Calculated properties

methylated amorphous SiO2 with 2.8 × 10¹⁴ Si-CH3/cm² and 1.4 × 10¹⁴ OH/cm² (SiOCH model), reaction O-H* + SiMe3(NHSiMe3) → O-SiMe3* + SiMe3(NH2) (SiMe3(NHSiMe3) = hexamethyldisilazane), 1.45 nm² cell by r2SCAN+rVV10 (remark: one patch of a glass that a learned potential made; the slab may have a lower form) → d_TS(H–N) of the bond formed in the reaction 1.04 Å, d_TS(Si–O) of the bond formed in the reaction 2.25 Å, O–H separation at the saddle point for the bond that breaks 1.72 Å, Si–N separation at the saddle point for the bond that breaks 1.89 Å, lower bound on ν_imag of the transition state 112 cm-1, ZPE(TS) − ZPE(separated reactants) 0.11 eV